- (H3O)CdCl3 (Pnma): r²SCAN+rVV10 highest phonon frequency 3223 cm-1, mean phonon frequency 711 cm-1, Debye temperature of the mean phonon frequency 1364 K, widest phonon gap 1027 cm-1, zero point energy 132.2 meV/atom, isochoric specific heat at 298 K 0.573 J/(g K)
- ZnPd₅P (P4/mmm, tetragonal): r²SCAN plasma energy (a) 4.4 eV, plasma energy (c) 5.1 eV